Simulation summary

| Compound | Symmetry | System | Functional | Result |
|---|---|---|---|---|
| SnPbSi | P-3m1, No. 164 | - | DFT (PBEsol) | density of states N(E) averaged over approximately E_F ± 0.2 eV 0.290 states/eV per atom; G_Hill 13.23 GPa; Hill-averaged Young's modulus 35.88 GPa; single-crystal elastic constant C11 54.12 GPa; single-crystal elastic constant C12 35.34 GPa; single-crystal elastic constant C13 29.51 GPa |
| Mo2RhCo | Pmmm, No. 47 | - | DFT (PBEsol) | density of states N(E) averaged over approximately E_F ± 0.2 eV 0.616 states/eV per atom; mean Fermi velocity ⟨v_F⟩ 4.948 10⁵ m/s |
| beta-MgAgSb | P4/nmm | +2.25% biaxial strain in the (100) plane | hybrid DFT (HSE06) | density of states N(E) averaged over approximately E_F ± 0.2 eV 0.115 states/eV per atom; strain energy per atom 7.911 meV per atom; avg. in-plane stress (+ = tension) 2.377 GPa |
| ZrZn2Ga | I4/mmm, No. 139 | - | r2SCAN+SOC | density of states N(E) averaged over approximately E_F ± 0.2 eV 0.522 states/eV per atom; mean Fermi velocity ⟨v_F⟩ 6.085 10⁵ m/s |